1. gas-phase ion-pair formation e⁻ + GeCl3(OPh) → GeCl3⁻ + OPh⁺ + e⁻: ωB97M-V//ωB97X-D3(BJ) (remark: not checked against measurements) thermochemical threshold at 0 K 7.51 eV
2. monoclinic HfO2 (P21/c), Se on O's site, on the 4e site with 3 Hf + 1 O neighbours at a mean 2.19 Å: r2SCAN with HSE06 band edges (remark: a further charge may be stable; a charge may not be stable) q_min (lowest stable charge state) -2 e
3. In-Ga-Zn oxide (amorphous, 1:1:2 metal atomic ratio), Ga atom (bonded to 4 O; 3.69 Å from the defect) at an O vacancy (charge 0; the missing O was bonded to 2 Ga and 1 Zn; nearest metals Ga at 1.6 Å, Ga at 1.6 Å, Zn at 2.4 Å, Zn at 3.2 Å and Zn at 3.6 Å): LAK on r2SCAN geometries (remark: such values missed their lab check; a learned potential made the glass) gallium-71 quadrupolar coupling C_Q 11.9 MHz
4. adlayer of NH on Si-terminated TiSi2(111) in the C54 phase, surface cell area 1.36 nm²: r2SCAN+rVV10//rev-vdW-DF2 (remark: not checked against measurements; lies above a mixture of thinner and denser layers in rev-vdW-DF2) E_f per adsorbate at 6.6 nm⁻² (average, referenced to NH3(g) and H2(g)) -0.49 eV
5. Al2O3 with an amorphous structure, reaction Al-O + NH3 → Al-NH2 + H-O of one molecule with one Al-O bond, 3 typical bonds, averaged: rev-vdW-DF2 on r2SCAN+rVV10 geometries (remark: the same calculation in r2SCAN+rVV10 missed its lab check on reaction energies; a learned potential made the glass; the search is unsure in glasses with a metal; at some sites the attacked bond doesn't fully break) overall reaction energy from the free gas molecule and guest-free glass to the product (negative if downhill) 2.28 eV
6. B-doped layered hexagonal GaN (4.17% of cation sites, layers held flat), epitaxially strained to the (0001) plane of the wurtzite phase at +2% biaxial strain, single Ga46B2N48 SQS: r²SCAN (remark: not checked against measurements) lattice parameter a 3.221 Å, unit-cell dimension along the c axis 5.000 Å
7. the gas-phase dissociation AlCl3(C2H4)⁺ (in loosely held pieces) → AlCl2(C2H4) + Cl⁺: ωB97M-V//ωB97X-D3(BJ) (remark: not checked against measurements; DFT may falsely share the charge between the ion's pieces) dissociation energy (T = 0 K) 7.35 eV
8. CHCHCHC* → CCHCHC* + H* on IrAl(110): non-spin-polarized r2SCAN+rVV10//rev-vdW-DF2 in VASP (remark: the same calculation in rev-vdW-DF2 missed its lab check; these minima needn't be the lowest) forward energy barrier measured from the nearest reactant-side minimum along the reaction path 0.273 eV, reverse Ea from the product-side minimum next to the TS 0.464 eV
9. isolated system of one neutral tantalum atom and one neutral platinum atom, putative electronic ground state: scalar-relativistic r2SCAN highest occupied molecular orbital (HOMO) energy at r = 0.45 Å -3.62 eV, highest occupied molecular orbital (HOMO) energy at r = 0.5 Å -2.93 eV, highest occupied molecular orbital (HOMO) energy at r = 0.6 Å -4.02 eV, highest occupied molecular orbital (HOMO) energy at r = 0.7 Å -4.06 eV, highest occupied molecular orbital (HOMO) energy at r = 0.8 Å -4.60 eV, highest occupied molecular orbital (HOMO) energy at r = 0.9 Å -4.58 eV
10. a free-standing (001) film of 6 cation layers cut from polar orthorhombic (Pca21) ZrO2, polar axis c, at +1.5% biaxial strain, bare, faces named by its polarization as cut: r2SCAN+rVV10 (remark: not checked against measurements; the film left that phase as it relaxed, and what it became depends on the search; the k-mesh can miss a band edge) ionization potential (IP) on the positive-polarization side 7.59 eV, E_vac − E_VBM at the negative polar surface 7.60 eV, Eea (positively polarised face) 3.57 eV, depth of the conduction band minimum below the vacuum level of the negative polar face 3.57 eV, computed band gap (counting any surface states) 4.02 eV
11. gaseous PO2F, name: fluorodioxophosphorus: ωB97X-D3(BJ) harmonic frequency ω_1 (of 6 modes, lowest first) 436 cm⁻¹, harmonic frequency ω_2 (of 6 modes, lowest first) 446 cm⁻¹, harmonic frequency ω_3 (of 6 modes, lowest first) 448 cm⁻¹, harmonic frequency ω_4 (of 6 modes, lowest first) 914 cm⁻¹, harmonic frequency ω_5 (of 6 modes, lowest first) 1228 cm⁻¹, harmonic frequency ω_6 (of 6 modes, lowest first) 1514 cm⁻¹
12. V_O–N complex near the a-SiO2/a-InGaZnO4 interface, model 2, at a depth of 1.7 Å in amorphous SiO2 from interface 1: TASK (remark: one site in one model; shallow levels aren't counted) lowest-formation-energy charge state with the Fermi level at the valence band edge of amorphous InGaZnO4 2 e, stable defect charge for the Fermi level at the bottom of the conduction band of amorphous InGaZnO4 -1 e
13. otherwise H-terminated Si(001)-(2×1), reaction GeH3* → GeH* + H2(g) (elimination from an adsorbed fragment; the group's H leaves with one of its own H atoms) at the two atoms of one dimer (Si-GeH3 and Si-H), 2.36 nm² surface cell: ωB97M-V//r2SCAN+rVV10 (remark: not checked against measurements; a higher saddle may lie on the way; the surface rearranged as it relaxed) activation energy Ea 1.85 eV, Ea,rev (from adsorbed products) 0.50 eV
14. SiH2SiH2 adsorbed on the Si-terminated TiSi(210) surface (b < c < a): rev-vdW-DF2 nearest-neighbour distance from adsorbate Si to surface Si 2.34 Å, smallest bond length between Si of the adsorbate and Ti of the surface 2.63 Å, smallest bond length between H of the adsorbate and Ti of the surface 2.00 Å, largest Si-H bond length inside the adsorbate 1.58 Å, Si–Si bond distance in the adsorbate 2.46 Å
15. HfSi (Pnma), Hf on Si's site paired with one Si vacancy: GGA-PBEsol (remark: the same calculation in r2SCAN missed its lab check on diffusion in compounds) migration barrier along the a axis 3.54 eV, Qa (E_f + Em), stoichiometric crystal at 300 °C 9.63 eV, Em along b 1.91 eV, activation energy for diffusion along b (formation + migration), stoichiometric crystal at 300 °C 7.99 eV, c-axis migration barrier 3.54 eV, c-axis diffusion activation energy Q, E_f + Em, stoichiometric composition at 300 °C 9.63 eV
16. gaseous Zr(NMe2)(OH)2⁺, singlet, cation of: (dimethylamido)dihydroxozirconium: ωB97X-D3(BJ) Zr–N interatomic distance 1.958 Å, center–ligand internuclear distance R(Zr–O) 1.893 Å, N-Zr-O bond angle 111 °, O–Zr–O angle 125 °
17. the reaction Al(EtCp)(CH3)* → Al(EtCp)* + CH3* on Al/Co-terminated CoAl(110): harmonic transition-state theory on rev-vdW-DF2 (remark: this method missed its lab check on barriers; a much lower path may exist) base-10 logarithm of the forward reaction rate constant in s⁻¹ at 200 °C -3.5, base-10 logarithm of the forward reaction rate constant in s⁻¹ at 300 °C -0.9, base-10 logarithm of the forward reaction rate constant in s⁻¹ at 400 °C 1.0, log10 kb (s⁻¹ per site, unit coverages) at 300 °C 0.1
18. antipolar Pbca-ZrO2 with 6.25% of the host cations replaced by boron and 1.56% of the oxygen sites left vacant to compensate, zero pressure, one Zr30B2O63 SQS: GGA-PBEsol (remark: not checked against measurements) E − E_Pca2_1 -3.0 meV per formula unit
19. Ir(CH2CHCH2)3/O2 thermal ALD process for Ir on Ir(111), doses: 10 Pa for 2 s then 100 Pa for 10 s, with 5 s purges: a mean-field microkinetic model on r2SCAN+rVV10//rev-vdW-DF2 (worse than guessing on published processes) (remark: this model missed its lab check; the precursor already loosens a ligand as it lands; the model has no sink for the precursor's carbon, so any that stays limits growth; self-limited growth, with solid C favoured) net Ir GPC at 200 °C 2.3 atoms/nm²
20. two-step thermal ALD of Rh on Rh(111) (first CpRh(CH2=CHCH=CH2), then N2H4), doses: 10 Pa for 2 s then 100 Pa for 10 s, with 5 s purges: a mean-field microkinetic model on rev-vdW-DF2 (worse than guessing on published processes) (remark: this model missed its lab check; the precursor already loosens a ligand as it lands; the model has no sink for the precursor's carbon, so any that stays limits growth; no growth of Rh, with solid C favoured; that may be false, as this functional puts deposition too far uphill) net Rh GPC at 100 °C 0.00 atoms/nm², net Rh GPC at 200 °C 0.00 atoms/nm²
21. polar o-ZrO2 co-doped with cation-site Ta (3.12%) and anion-site N (1.56%), zero stress, single Zr31TaO63N SQS cell, homogeneous polarization switching with polar and spacer layers interchanged: r²SCAN (remark: not checked against measurements) reaction energy of polarization switching, E_final − E_initial, without dopant rearrangement 5.7 meV per formula unit, spontaneous polarisation along c, taken as half the switched charge 51.8 μC cm⁻²
22. Ru(0001) surface with a monolayer of hydrogen adsorbed at fcc hollow sites, C atom (in C7H20NSi, which has no bond to the surface; bonded to 3 H and Si; C-Si 1.87 Å) of reacted SiMe3(NEt2) (turned into C7H20NSi (with H from the slab, with no bond to the surface)), surface concentration Γ = 0.99 nm⁻²: PBEsol ΔSCF on r2SCAN+rVV10 geometries (remark: not checked against measurements; other products may be lower; a charge-transfer final state, so the main line may lie higher) core-level C 1s binding-energy shift (relative to C bonded to 3 H and Si in gaseous SiMe3(NEt2), after adding the adsorbate-free surface's work function) 1.60 eV
23. gaseous InH2(SiMe3)⁺, doublet, in loosely held pieces, cation of: dihydrido(trimethylsilyl)indium: ωB97X-D3(BJ) ZPVE 3.361 eV
24. adsorbate-free CoSi2(111) cut to expose an intact Si-Co-Si sandwich layer, O atom (bonded to 2 Si of the surface; one of 2 alike) of reacted O2 (split into 2 × O (on Si)), surface concentration Γ = 0.91 nm⁻²: PBEsol ΔSCF on r2SCAN+rVV10 geometries (remark: not checked against measurements; other products may be lower) O 1s chemical shift from oxygen bonded to 2 H in the free H2O molecule, vacuum-referenced by adding the adsorbate-free surface's work function -4.30 eV